Simulation summary

| formula | space group | system | method | result |
|---|---|---|---|---|
| quartz-type germanium(IV) oxide | - | point defect Si_Ge, C2-symmetric defect with net charge 0 | PBEsol at r2SCAN's lattice | mean distance from Si to 4 O neighbours (for the defect's Si) 1.636 Å |
| beta-gallium sesquioxide | C2/m | (Si_Ga + Al_Ga) complex, charge +1, at a 6-fold site of Ga and a 4-fold site of Ga, Cs symmetry | HSE06 at r2SCAN's lattice | mean distance from Si to 4 O neighbours (for the defect's Si) 1.651 Å; mean distance from Al to 3 O neighbours (for the defect's Al) 1.881 Å |